Simulation summary

At the harmonic transition-state theory on rev-vdW-DF2 level, release of N,N'-dimethylacetamidinate from adsorbed Al(Me-amd)Cl₂ as Me-amd*, leaving AlCl₂*, on Al/Sc-terminated Al₃Sc(111) (Me-amd: N,N'-dimethylacetamidinate) (remark: this method missed its lab check on barriers; a pose with a barely broken bond is lower) shows a 200 °C forward rate constant, log10(k/s⁻¹) of 8.6, a 300 °C forward rate constant, log10(k/s⁻¹) of 9.2 and a 400 °C forward rate constant, log10(k/s⁻¹) of 9.7.

According to harmonic transition-state theory on optB88-vdW//rev-vdW-DF2, the reaction Al(CH3CH(CH2)CH3)I* → AlI* + CH3CH(CH2)CH3* on Al-terminated θ-CuAl2(001) (remark: the same calculation in rev-vdW-DF2 missed its lab check on barriers) has a 200 °C forward rate constant, log10(k/s⁻¹) of 6.3, a 300 °C forward rate constant, log10(k/s⁻¹) of 7.4, a 400 °C forward rate constant, log10(k/s⁻¹) of 8.1 and a log10 of the reverse rate coefficient in s⁻¹ per surface site at 300 °C, for unit coverages of the reacting species of 9.7.

According to harmonic transition-state theory on r2SCAN+rVV10//rev-vdW-DF2, OH* → H* + O* on Ni/Si-terminated NiSi(111) (remark: the same calculation in rev-vdW-DF2 missed its lab check on barriers) has a 200 °C forward rate constant, log10(k/s⁻¹) of 3.1, a 300 °C forward rate constant, log10(k/s⁻¹) of 4.6, a 400 °C forward rate constant, log10(k/s⁻¹) of 5.8 and a log10 of the reverse rate coefficient in s⁻¹ per surface site at 300 °C, for unit coverages of the reacting species of -0.3.

At the harmonic transition-state theory on rev-vdW-DF2 level, loss of one I atom from adsorbed CH₃I to the surface, forming CH₃* and I*, on Si-terminated Mo₃Si(110) (remark: this method missed its lab check on barriers) shows a 200 °C forward rate constant, log10(k/s⁻¹) of 5.1, a 300 °C forward rate constant, log10(k/s⁻¹) of 6.4, a 400 °C forward rate constant, log10(k/s⁻¹) of 7.3, a log10 of the reverse rate coefficient in s⁻¹ per surface site at 300 °C, for unit coverages of the reacting species of -4.2 and a log10 of the probability of reaction per surface impingement from the gas at 300 °C of -2.6.